Computed values

## bare α-Al2O3(0001), surface Al atom (bonded to 3 O, and to O of the adsorbate; 0.3 Å above the adsorbate-free surface's top heavy atom; one of 2 alike) beside intact adsorbed CoCp(CO)2, coverage 0.73 per nm²
HSE06 ΔSCF on r²SCAN+rVV10 geometries results
remark: its lab check passed, but had no case like this
EB(Al 2p3/2) − EB(substrate Al 2p3/2): 0.13 eV